Simulation summary

With PBEsol, we obtain for LaAg2AlPb (space group P4/mmm) (superlattice with a 2 + 2 repeat) an atomic volume of 23.2 Å^3/atom.
With PBEsol, we obtain for ZrGe (space group Pnma) an atomic volume of 18.3 Å^3/atom.
With PBEsol, we obtain for CaLiGa3 (space group I-4m2) an atomic volume of 19.0 Å^3/atom.
Calculations on InHS (space group P-1) with PET-OMAD-S+D3(BJ) (machine-learned potential) (remark: doubtful: it relaxed to a cell whose proportions differ from the given one's by over 8%) yield an atomic volume of 20.0 Å^3/atom.
Calculations on Ni2Cu (space group P-3m1) with SevenNet-l3i5 (machine-learned potential) yield an atomic volume of 11.1 Å^3/atom.
Calculations on VCrGaC (space group P-3m1) with PET-OMat-S (machine-learned potential) yield an atomic volume of 11.6 Å^3/atom.
Calculations on La2AuZnGe2 (space group P-6m2) with PBEsol yield an atomic volume of 23.0 Å^3/atom.
With PBEsol, we obtain for Pd2Pt2CoNi (space group P4mm) (superlattice with a 1 + 1 repeat) an atomic volume of 13.5 Å^3/atom.
With optPBE-vdW, we obtain for TiPd2 (space group I4/mmm) an atomic volume of 15.7 Å^3/atom.
With EAM (force field), we obtain for Ag2CuNi (space group Cmm2) (superlattice with a 2 + 2 repeat) an atomic volume of 14.7 Å^3/atom.
Calculations on TiNbCu4Al2 (space group P4/mmm) (superlattice with a 1 + 1 repeat) with PBEsol yield an atomic volume of 13.5 Å^3/atom.
Calculations on TaZrInAl (space group P4mm) with SCAN yield an atomic volume of 18.9 Å^3/atom.